First-principles data

## antiparallel bilayer of GaSe-type AlTe sliding from AbbA BaaB to AbbA CbbC stacking, sites lettered from the bottom, anions in capitals
r2SCAN+rVV10 results
remark: not checked against measurements
interlayer binding energy (in AbbA BaaB stacking): 13.63 meV/Å²
per-cell sliding energy barrier out of AbbA BaaB stacking: 16.94 meV per unit cell
sliding barrier per area (out of AbbA BaaB stacking): 1.177 meV/Å²
interlayer slip barrier out of AbbA CbbC stacking: 14.04 meV per unit cell
peak interlayer shear stress (out of AbbA BaaB stacking): 240 MPa

## bilayer of GaSe-type GaInS2 (S-Ga-In-S from the bottom) on SnS2 sliding from AbC AccA to AbC BaaB stacking, sites lettered from the bottom, anions in capitals, strained to a common lattice
rev-vdW-DF2 results
remark: not checked against measurements; this method probably binds layers somewhat too strongly
interlayer binding energy (in AbC AccA stacking): 16.19 meV/Å²
activation energy for interlayer sliding from AbC AccA stacking: 17.55 meV per unit cell
sliding barrier normalized by interface area, starting from AbC AccA stacking: 1.477 meV/Å^2
sliding energy barrier per cell from AbC BaaB stacking: 15.14 meV per unit cell

## bilayer of α-In2Se3-type Ga2Te3 (fourfold side down) sliding from AbBcA BcCaB to AbBcA CaAbC stacking, sites lettered from the bottom, anions in capitals
LDA results
remark: not checked against measurements; rough, as the gap is nearly or fully closed; a layer's own planes slip at some shifts, so it may keep its form only by symmetry; the LDA lacks long-range dispersion
interlayer binding energy (in AbBcA BcCaB stacking): 15.09 meV/Å²

## a 5-layer stack of WS2 in AbA BaB CbC BaB AbA stacking, sites lettered from the bottom, anions in capitals
rev-vdW-DF2 results
remark: not checked against measurements; this method probably binds layers somewhat too strongly
per-interface interlayer cohesive energy: 22.71 meV/Å^2

## single sheet of InS in the GaSe structure type on a polar single sheet of Ga$_2$Se$_3$ in the α-In$_2$Se$_3$ structure type, 1×1 on 1×1 cells, the polar layer strained to fit, the polar layer's dipole away from GaSe-type InS, which lies on its sixfold side
optB86b-vdW results
remark: not checked against measurements; sensitive to the choice of valence shells
interlayer E$_{bind}$: 19.91 meV/Å^2
vertical distance between the nearest atomic planes of adjacent layers: 2.950 Å

## a parallel bilayer of PtS2 on GaS sliding from AbbA BcA to AbbA CaB stacking, sites lettered from the bottom, anions in capitals, strained to a common lattice
optB86b-vdW results
remark: not checked against measurements; this method probably binds layers somewhat too strongly
interlayer binding energy (in AbbA BcA stacking): 20.78 meV/Å²
barrier to slide out of AbbA BcA stacking: 19.25 meV per unit cell
sliding barrier per area (out of AbbA BcA stacking): 1.746 meV/Å²
sliding barrier starting from the AbbA CaB stacking configuration: 15.68 meV per unit cell

## antiparallel bilayer of WSi2N4 on MoSi2N4 sliding from AbBcBbA BaAcAaB to AbBcBbA CbBaBbC stacking, sites lettered from the bottom, anions in capitals, strained to a common lattice
rev-vdW-DF2 results
remark: not checked against measurements; this method probably binds layers somewhat too strongly
interlayer binding energy (in AbBcBbA BaAcAaB stacking): 25.64 meV/Å²
sliding barrier (out of AbBcBbA BaAcAaB stacking): 39.12 meV per unit cell
sliding barrier per area (out of AbBcBbA BaAcAaB stacking): 5.348 meV/Å²
sliding barrier (out of AbBcBbA CbBaBbC stacking): 0.55 meV per unit cell

## bilayer of MoSiGeN4 (N-Ge-N-Mo-N-Si-N from the bottom) on MoSiGeN4 (N-Si-N-Mo-N-Ge-N from the bottom) sliding from AbBcBbA BcCaCcB to AbBcBbA CaAbAaC stacking, sites lettered from the bottom, anions in capitals
optB86b-vdW results
remark: not checked against measurements; this method probably binds layers somewhat too strongly
interlayer E$_{bind}$: 25.51 meV/Å^2
sliding energy barrier: 12.75 meV per unit cell
interlayer sliding barrier per unit area: 1.688 meV/Å^2

## ZrSSe/SnS$_2$ van der Waals bilayer sliding from AbC AcB to AbC BaC stacking, upper ZrSSe layer with Se facing SnS$_2$, S facing vacuum and Zr in between, sites lettered from the bottom, anions in capitals, strained to a common lattice
r2SCAN+rVV10 results
remark: not checked against measurements
interlayer binding energy in AbC BaC stacking: 16.49 meV/Å^2
sliding energy barrier from AbC BaC stacking: 19.56 meV per unit cell
area-normalised sliding barrier from the AbC BaC stacking: 1.657 meV/Å^2
sliding energy barrier from AbC AcB stacking: 10.01 meV per unit cell
peak interlayer shear stress (AbC BaC start): 366 MPa

## heterobilayer of monolayer H-MoTe$_2$ over a polar monolayer of CuGaP$_2$Se$_6$, √3×√3 on 1×1 cells, rotated by 30°, the polar layer strained to fit, the polar layer's dipole towards H-MoTe2, which lies on its side with the Cu
rev-vdW-DF2 results
remark: not checked against measurements; the polarity is only the starting one, as the polar layer doesn't keep both; sensitive to the choice of valence shells
interlayer E$_{bind}$: 22.13 meV/Å^2
vertical distance between the nearest atomic planes of adjacent layers: 3.330 Å

## antiparallel bilayer of GaSe-type AlSe on ZrS2 sliding from AbC AccA to AbC BaaB stacking, sites lettered from the bottom, anions in capitals, strained to a common lattice
LDA results
remark: not checked against measurements; the LDA lacks long-range dispersion
interlayer binding energy (in AbC AccA stacking): 10.85 meV/Å²

## bilayer of α-In2Se3-type In2S3 (fourfold side down) sliding from AbBcA BcCaB to AbBcA CaAbC stacking, sites lettered from the bottom, anions in capitals
rev-vdW-DF2 results
remark: not checked against measurements; rough, as the gap is nearly or fully closed; a layer's own planes slip at some shifts, so it may keep its form only by symmetry; this method probably binds layers somewhat too strongly
interlayer binding energy (in AbBcA BcCaB stacking): 16.59 meV/Å²